| crystal | system | functional | remark | result |
|---|---|---|---|---|
| beta-gallium oxide | P in an interstitial position, charge +5, no free-carrier scattering, 1e20 defects/cm³ | r²SCAN + T-matrix and Boltzmann transport | this method missed its lab check on dopants that give free carriers; the defect's scattering is probably a little low; the longest shear waves are probably too slow; rough, as a distortion around the defect is nearly unstable | mean phonon-defect scattering rate from the force-constant change alone (1 THz) 270 ns⁻¹ |
| 4H-silicon carbide | As in an interstitial position, 4H polytype, charge +5, no free-carrier scattering, 1e20 defects/cm³ | r²SCAN + T-matrix and Boltzmann transport | this method missed its lab check on dopants that give free carriers; the defect's scattering is probably a little low | mean phonon-defect scattering rate from the force-constant change alone (2 THz) 0.13 ns⁻¹; mean phonon-defect scattering rate from the force-constant change alone (3 THz) 0.77 ns⁻¹; mean phonon-defect scattering rate from the force-constant change alone (4 THz) 3.1 ns⁻¹; mean phonon-defect scattering rate from the force-constant change alone (6 THz) 26 ns⁻¹; mean phonon-defect scattering rate from the force-constant change alone (8 THz) 190 ns⁻¹; mean phonon-defect scattering rate from the force-constant change alone (12 THz) 260 ns⁻¹ |
| GaAs (gallium arsenide) | Au in an interstitial position, charge +1, no free-carrier scattering, 1e20 defects/cm³ | r²SCAN + T-matrix and Boltzmann transport | this method missed its lab check on dopants that give free carriers; the defect's scattering is probably a little low | mean phonon-defect scattering rate from the force-constant change alone (0.5 THz) 0.081 ns⁻¹; mean phonon-defect scattering rate from the force-constant change alone (1 THz) 2.0 ns⁻¹; mean phonon-defect scattering rate from the force-constant change alone (1.5 THz) 55 ns⁻¹; mean phonon-defect scattering rate from the force-constant change alone (2 THz) 77 ns⁻¹; mean phonon-defect scattering rate from the force-constant change alone (3 THz) 84 ns⁻¹; mean phonon-defect scattering rate from the force-constant change alone (4 THz) 89 ns⁻¹ |